First-principles data

Task: estimate the HSE06 result for a (0 0 1) slab of CdSb (cadmium monoantimonide) in Pbca (thickness t = 8.5 Å).
Answer: electron affinity 3.69 eV

Task: estimate the vdW-DF-cx result for a 2D sheet of HfS₂ (hafnium(IV) sulfide).
Answer: electron affinity 5.19 eV

Q: What does rSCAN give for a (112̄0) slab of Al₂AsP in P3m1 (thickness t = 3.9 Å)?
A: The electron affinity is 3.71 eV.

Task: estimate the r²SCAN result for a (1 0 0) slab of Ba₂CdAs₂ in Cmc2₁ (thickness t = 9.1 Å).
Answer: electron affinity 2.60 eV

Task: estimate the PBE result for a (112̄0) slab of Cd₃SSeTe in P3m1 (thickness t = 8.7 Å).
Answer: electron affinity 4.10 eV

Q: What does PBE give for a (0 1 0) slab of B₂NAs in Cm (thickness t = 4.2 Å)?
A: The electron affinity is 4.19 eV.

Task: estimate the LDA result for the (010) surface of Zn3S2Se in Cc (11.4 Å film).
Answer: electron affinity 3.90 eV

Q: What does LDA give for the (100) surface of tetragonal ZrOS in P4/nmm (9.0 Å film)?
A: The electron affinity is 4.75 eV.

Q: What does PBEsol give for the (111) surface of K2Te in Fm-3m (4.8 Å film)?
A: The electron affinity is 1.48 eV.

Task: estimate the HSE06 result for a 2D sheet of TiPBr in P3m1 (1-layer-thick film) (remark: doubtful).
Answer: electron affinity 3.82 eV

As measured, SiO2 (phase not stated) has an electron affinity of 0.9 eV.
Q: What does HSE06@PBE give for a (0001) slab of alpha-quartz silicon(IV) oxide (thickness t = 9.1 Å)?
A: The electron affinity is 4.12 eV.

Q: What does PBEsol give for a (0 0 1) slab of InTaS₂Se₂ in P2₁/c (thickness t = 9.5 Å)?
A: The electron affinity is 4.66 eV.